{"compound": "the reaction AlH3F* → AlH2F* + H* on Ru(0001)", "method": "r²SCAN+rVV10//rev-vdW-DF2", "remark": "this method puts whole depositions too far uphill", "reaction energy E_rxn, non-interacting separate adsorbates [eV]": 0.04}
{"compound": "surface step MoO2F2* + Zn* → MoO2F* + ZnF* on the (110) face of molybdenum", "method": "r²SCAN+rVV10//rev-vdW-DF2", "remark": "this method puts whole depositions too far uphill", "reaction energy E_rxn, non-interacting separate adsorbates [eV]": 0.02}